DFT results

crystal; space group; system; theory; refractive index at 589 nm with excitons
orthorhombic MgSiN2; Pna21; +1.6% uniaxial strain along [001]; HSE06+BSE; 2.157